Computed values

crystal & symmetry & functional & formation energy [eV per atom] \\
\hline
lanthanum hafnate & C2/m & DFT (PBEsol) & -3.53 \\
La$_4$PdPS$_2$ & P2/m & DFT (PBEsol) & -1.64 \\